DFT results

formula; space group; theory; formation energy per atom [eV per atom]
Co24TaSe50; C2/m; r2SCAN+rVV10; -0.33
ZnSc2Se4; P63mc; r2SCAN; -1.63